First-principles data

Nb2W3Mo4 (P-3m1)
functional: r²SCAN
(ρλ)_max (worst transport axis): 10.0 ×10⁻¹⁶ Ω m²

Cr3NiO24P6 (P1)
functional: r2SCAN+U
(ρλ)_max (worst transport axis): 344 ×10⁻¹⁶ Ω m²
current spin polarization: 100 %

Y3Ru4Si12 (Cmce)
functional: r²SCAN
(ρλ)_max (worst transport axis): 53.1 ×10⁻¹⁶ Ω m²

Ag5GaSr6 (Immm)
functional: r²SCAN
(ρλ)_max (worst transport axis): 22.3 ×10⁻¹⁶ Ω m²

Ir12P7Sc2 (P-6)
functional: r²SCAN
(ρλ)_max (worst transport axis): 47.1 ×10⁻¹⁶ Ω m²

Ge2Rh3Ti (P63/mmc)
functional: r²SCAN
(ρλ)_max (worst transport axis): 41.4 ×10⁻¹⁶ Ω m²

H8La2Yb (Immm)
functional: r²SCAN
(ρλ)_max (worst transport axis): 98.6 ×10⁻¹⁶ Ω m²
current spin polarization: 2 %

InNi3S2Sn (R-3m)
functional: r²SCAN
(ρλ)_max (worst transport axis): 20.6 ×10⁻¹⁶ Ω m²
current spin polarization: 13 %